Simulation summary

VTc2O9 in Cmc21 by DFT (r2SCAN) → mean spins with what they induce (V) 0.84 μB